{"compound": "TaRuSb", "space_group": "F-43m", "system": "temperature: 300", "method": "Boltzmann equation in PET-OMAD, on a structure that the potential relaxed and DFT didn't", "average κ_L at 300 K (MLIP, BTE) [W/mK]": 16.61, "κ_L along the highest-κ_L direction (BTE, MLIP, 300 K) [W/mK]": 16.61, "phonon thermal conductivity κ_ph in the direction where it is lowest, from the Boltzmann equation with an ML potential at 300 K [W/mK]": 16.61, "ratio of κ_L along the most conductive direction to that along the least conductive at 300 K (Boltzmann transport, ML interatomic potential)": 1.00, "average lattice thermal conductivity without isotope scattering at 300 K from the Boltzmann transport equation with a machine-learned interatomic potential [W/mK]": 16.78, "average phonon broadening relative to mode frequency at 300 K from the BTE with a machine-learning force field [%]": 0.6}
{"compound": "YHTe", "space_group": "P-6m2", "system": "temperature: 300, bands: hse06, carriers: holes, doping: 19", "method": "AMSET (r²SCAN's bands fitted to HSE06's, with spin-orbit coupling)", "p-type carrier mobility at 300 K computed with AMSET [cm² V⁻¹ s⁻¹]": 379, "hole mobility μ_h at 300 K along the second-highest-mobility axis (AMSET) [cm² V⁻¹ s⁻¹]": 525, "fraction of hole scattering due to polar phonons in the pure crystal at 300 K [%]": 99, "inverse hole lifetime due to polar phonons in the impurity-free crystal at 300 K [per ps]": 20.3, "μ_p from AMSET at 300 K and 10¹⁹ holes/cm³ [cm² V⁻¹ s⁻¹]": 273, "AMSET electrical conductivity at 300 K for a hole concentration of 10¹⁹ cm⁻³ [S/cm]": 438}